First-principles data

1. amorphous InGaZnO4 (a-InGaZnO4), O atom (bonded to 1 In, 1 Ga and 2 Zn; 3.81 Å from the defect) at interstitial H (charge +1; as a hydroxyl; nearest metals Ga at 2.5 Å, Zn at 2.5 Å, Zn at 2.7 Å, Ga at 2.8 Å and Ga at 3.0 Å): HSE06 on r2SCAN geometries (remark: such values missed their lab check; a learned potential made the glass; includes a lasting rearrangement of the glass) C_Q(¹⁷O) 2.97 MHz